Calculated properties

Calculations on tetragonal Ag2 Be1 I4 (space group #121) with PET-MAD-S 1.6 (machine-learned potential) yield a lowest Γ-point phonon frequency excluding acoustic modes (imaginary reported as negative) of 26.16 cm-1. Calculations on orthorhombic Al1 Si2 Y2 (space group #71) with DFT (LDA) yield a ΔE_f of -0.81 eV atom⁻¹. With DFT-PBEsol, we obtain for monoclinic As1 Bi1 Cs2 Li1 Na3 (space group #6) a bulk elastic modulus of 13 GPa. Calculations on rhombohedral Al1 N4 Sc2 Y1 (space group #166) ((10-10) in-plane biaxial strain of +1.6%) with r2SCAN+D3(BJ)-ATM yield an energy relative to the unstrained structure of 7.560 meV atom⁻¹ and an avg. in-plane stress (+ = tension) of 6.503 GPa. Calculations on monoclinic P1 Sb5 Sn3 Zn3 (space group #8) with DFT-PBEsol (remark: doubtful: it relaxed to a cell whose proportions differ from the given one's by over 8%) yield a ΔE_f of -0.02 eV atom⁻¹. With DFT-PBEsol, we obtain for cubic Hg1 Mg3 Se4 (space group #215) a bulk elastic modulus of 49 GPa. Calculations on rhombohedral F6 Pb1 Pd1 (space group #166) with DD-r2SCANH yield a theoretical band gap of 4.44 eV. With DFT-r2SCAN, we obtain for monoclinic C3 N6 Y2 (space group #12) ((001) in-plane biaxial strain of +2.4%) a theoretical band gap of 2.86 eV. Calculations on rhombohedral Al2 As3 In3 P2 (space group #160) ((0001) in-plane biaxial strain of +1%) with DFT-HSE06 yield a cell volume per atom of 25.5 Å3/atom. Calculations on rhombohedral As1 B4 N2 P1 (space group #160) (-1% strain applied along the [0001] axis) with DFT-PBEsol yield an electronic density of states near the Fermi level (within about 0.2 eV) of 0.037 states/eV per atom, an energy relative to the unstrained structure of 1.481 meV atom⁻¹ and a uniaxial tensile stress (negative in compression) of -5.398 GPa. Calculations on tetragonal Ag1 Co1 Cu1 Ti1 (space group #99) (under 4 GPa) with DFT-HSE06 yield a theoretical band gap of 0.00 eV. Calculations on monoclinic Pb4 S1 Se2 Te1 (space group #8) (-1% strain applied along the [001] axis) with PET-MAD-S 1.6 (machine-learned potential) (remark: without LO-TO splitting) yield a highest-frequency Γ mode without LO–TO splitting of 170 cm-1. With evGW@r2SCAN, we obtain for orthorhombic Ca2 N3 P1 (space group #36) a theoretical band gap of 4.22 eV. With DFT-PBEsol, we obtain for orthorhombic Mg5 Y1 (space group #65) (sheared by +3.6% between the [001] and [100] axes) (remark: without LO-TO splitting) a highest-frequency Γ mode without LO–TO splitting of 236 cm-1. With DFT-r2SCAN, we obtain for tetragonal Ge13 Pb1 (space group #119) (remark: without LO-TO splitting) a highest-frequency Γ mode without LO–TO splitting of 286 cm-1. Calculations on SrMgAg2In2 (space group P-3m1) with SG4 yield an electronic density of states near the Fermi level (within about 0.2 eV) of 0.427 states/eV per atom.